DFT results

## monoclinic HfO2 [P21/c], Co migration by the interstitial mechanism, path: the lowest for long-range travel within one plane, charge 0
HSE results
remark: a rival form or path lies close; not checked against measurements
migration volume ΔVm = ∂Em/∂P: 7.8 Å3